According to RPBE at r2SCAN's lattice, the v(As)-Si(Ga) associate in CuAu-I ordered In₀.₅Ga₀.₅As (In/Ga ordered on alternating (001) planes (real alloy mostly random), charge state 0, Cs symmetry) has an average Si–As bond length (3 bonds of the defect Si, 64-site supercell, single k-point) of 2.462 angstrom.